formula	system	theory	remark	result
gaseous HfCpF	name: (cyclopentadienyl)fluorohafnium	ωB97M-V without VV10//ωB97X-D3(BJ)	not checked against measurements; spin-contaminated	static electronic polarizability (α_xx + α_yy + α_zz)/3 16.1 Å3
the gas-phase dissociative ionization e⁻ + In(EtCp)Me2 → InMe2 + EtCp⁺ + 2 e⁻	-	PBE0-D3(BJ)//ωB97X-D3(BJ)	not checked against measurements; a ground state's spin is unsure	thermodynamic threshold (T = 0 K) 10.28 eV
CNH2 adsorbed on Si/Ti-terminated C54-TiSi2(131) (axes a < b < c)	-	rev-vdW-DF2	-	nearest-neighbour C_ads–Si_surf distance 1.84 Å; nearest-neighbour C_ads–Ti_surf distance 2.03 Å; nearest-neighbour N_ads–Ti_surf distance 2.20 Å; carbon–nitrogen bond length in the adsorbate 1.42 Å; nitrogen–hydrogen bond length in the adsorbate 1.02 Å
amorphous In-Ga-Zn-O (In:Ga:Zn = 4:2:3)	In atom (with a share of the trapped electrons; neighbours O at 2.12, 2.15, 2.19, 2.36 and 2.42 Å; nearest metal Zn at 2.78 Å; 4.71 Å from the defect) at interstitial H (charge -1; as a hydroxyl; nearest metals Ga at 2.3 Å, Zn at 2.5 Å, Zn at 2.5 Å, Zn at 2.5 Å and Ga at 2.6 Å)	LAK on r2SCAN geometries	such values missed their lab check, which had only other elements; a learned potential made the glass; it may ionize in a larger cell; metals trap two of the electrons, and in HSE06 such forms are almost never as stable as charge +1; the sign means little, as η is near 1	C_Q(¹¹⁵In) -111 MHz; quadrupole asymmetry parameter η 0.85